DFT results

crystal; space group; system; functional; remark; result; experimental value
tetragonal TiMo2(110); I4/mmm, No. 139; 11.0 Å slab; HSE06; -; DOS near EF (about ±0.2 eV) 0.664 states/eV per atom; -
hexagonal Sc4GaAlN2(11-20); P-6m2, No. 187; 4.8 Å slab; r2SCAN; -; surface formation energy 1.63 J/m²; -
cubic NpAl3; Pm-3m, No. 221; -; rev-vdW-DF2+SOC; -; "highest spin magnetic moment among all atomic sites 3.353 μB; largest orbital moment magnitude on any atom 2.438 μB"; ordered moment = 1.2 μB (AuCu3 type, for Np, neutron diffraction or Mössbauer)
orthorhombic La3CeCu2O8; Amm2, No. 38; -; r2SCAN; doubtful: it includes the strain energy of another functional's geometry; formation energy -3.00 eV/atom; -
Mg4AgCu; I422; -; PBEsol; -; DOS near EF (about ±0.2 eV) 0.336 states/eV per atom; -
Ti5Au2Al; I4/mmm; (100) surface, 8.0 Å film; PBEsol; -; DOS near EF (about ±0.2 eV) 1.210 states/eV per atom; -
Al8C3N4; R-3m; Be substituting for Al (next to 3 C), 1 in 24; PBEsol; -; substitution energy 0.91 eV; -
tetragonal WO3; P-421m, No. 113; point defect Ge_W, 1-in-8 replacement; r2SCAN+rVV10; -; "total magnetic moment per cell 1.999 μB; highest spin magnetic moment among all atomic sites 0.824 μB"; -
tetragonal LaNiCuSi2(100); I-4m2, No. 119; 6.1 Å slab; HSE06; -; vacuum work function 3.84 eV; -
RbAuF6; R-3; neutral F interstitial, 24-atom cell, from the pure elements; HSE06; -; defect formation energy 0.98 eV; -
monoclinic IrAsTe(100); P21/c, No. 14; 12.4 Å slab; HSE06; -; E_vac − E_VBM 5.13 eV; -
SrZn3Ga2; P6/mmm; neutral O interstitial, 36-atom cell, from the pure elements; r2SCAN+D3(BJ)-ATM; doubtful: it includes the strain energy of another functional's geometry; defect formation energy -3.04 eV; -
orthorhombic antiperovskite Sr3SiO(001); -; 14.1 Å slab; r2SCAN+D4; -; electron affinity 1.54 eV; -
hexagonal Ba2Ag2AsSb(11-20); P-6m2, No. 187; 9.4 Å slab; HISS; doubtful: it includes the strain energy of another functional's geometry; surface formation energy 0.71 J/m²; -
BaTa2O6; P-31m; -; r2SCAN; -; "directionally averaged hole effective mass (harmonic mean) 1.110 m₀; G_VRH 39.69 GPa; Hill-averaged Young's modulus 104.8 GPa; elastic tensor component C11 227.4 GPa; elastic tensor component C12 121.6 GPa; elastic tensor component C13 51.83 GPa"; -
rhombohedral LiF2H; R-3m, No. 166; point defect O_F, 1-in-16 replacement; LDA; doubtful: it includes the strain energy of another functional's geometry; substitution energy 4.14 eV; -
ZnAl2O4 spinel; -; -; LDA; -; "computed max. energy gap near EF 4.185 eV; computed HOMO-LUMO energy gap ΔEHL 4.185 eV"; -
Zn4Si3GeO12; P-1; -; HSE06; doubtful: it includes the strain energy of another functional's geometry; formation energy referenced to the Pnma phases of ZnGeO3 and ZnSiO3 5.478 meV atom⁻¹; -
Zn2SeTe; Cm; -; SG4; doubtful: it includes the strain energy of another functional's geometry; formation energy -0.47 eV/atom; -
K2NiO2; I4/mmm; (110) surface, 8.3 Å film; HISS; -; E_vac − E_VBM 5.82 eV; -
tetragonal TiPtAu; P4/nmm, No. 129; -; r2SCAN; -; V/N 16.2 Å³ per atom; -
Co3Cu2Al8; Cmmm; -; r2SCAN-L; -; DOS near EF (about ±0.4 eV) 0.380 states/eV per atom; -
orthorhombic Cd2Hg4Zn6Te3Se9; Fmm2, No. 42; -; r2SCAN; -; average electron effective mass 0.06 m₀; -
rhombohedral Fe3SnGe(10-11); R-3m, No. 166; 12.7 Å slab; PBEsol; -; net magnetic moment μ 1.09 μ_B/atom; -